DFT results

With PBEsol, we obtain for Y-doped polar orthorhombic HfO2 (Pca2₁) with Y on 6.25% of cation sites and charge-compensating vacancies on 1.56% of O sites ((111) film with ε_xx = ε_yy = 0% in the film plane, one Hf30Y2O63 SQS supercell, all polar units switched together via the tetragonal phase) (remark: the same calculation in r2SCAN+rVV10 missed its lab check; real films switch at far lower fields) a theoretical intrinsic coercivity from the steepest slope of the polarization-reversal path, forward of 14.1 MV/cm and an intrinsic E_c from the steepest slope of the path (backward) of 12.8 MV/cm.
With HISS, we obtain for an N dangling bond (backed by two Si and one Ga) near the interface of Si3N4 on the polar faces of GaN (1.3 Å into the amorphous Si3N4 from interface 1, the Ga face, (0001), of GaN against Si3N4, Fermi level at the VBM of GaN, against H2 molecules) (remark: one site in one model; the carrier is trapped on other atoms nearby; not checked against measurements) a formation energy in charge state 0, referenced to the H-passivated site of 2.31 eV.
Calculations on an ordered monolayer of the phosphonic acid C6H7O3P (R-PO(OH)2 → RPO3H* + ½ H2, R = phenyl) on unmodified platinum (111) (5 molecules/nm², 2 per cell) with r2SCAN+rVV10 on rev-vdW-DF2 geometries (remark: this kind of calculation missed its lab check; such changes were mostly too negative; includes a rearrangement of the surface) yield a work-function modification Δϕ due to the coating of -2.59 eV.
With r²SCAN, we obtain for ZrO2 (zirconium oxide) (space group P2_1/c) (baddeleyite, a < b < c, β = 99°, uniaxial tensile stress along [010]) a lateral strain normal to both the tensile axis and [100] at 1% elongation of -0.5 %, a lateral strain normal to both the tensile axis and [100] at 2.5% elongation of -1.1 %, a lateral strain normal to both the tensile axis and [100] at 5% elongation of -2.0 %, a lateral strain normal to both the tensile axis and [100] at 7.5% elongation of -2.6 %, a lateral strain normal to both the tensile axis and [100] at 8.8% elongation of -2.7 % and a lateral strain normal to both the tensile axis and [100] at 10% elongation of -2.8 %.